HSE06 on r2SCAN geometries gives an O atom (bonded to 1 In, 1 Ga and 1 Zn; 3.10 Å from the defect) at an O vacancy (charge 0; the missing O was bonded to 2 In and 1 Ga; nearest metals In at 2.4 Å, In at 2.5 Å, Ga at 3.1 Å, Ga at 3.4 Å and In at 3.5 Å) in amorphous InGaZnO4 of low density (5.24 g/cm³) (remark: such values missed their lab check; a learned potential made the glass) a C_Q(¹⁷O) of 5.52 MHz.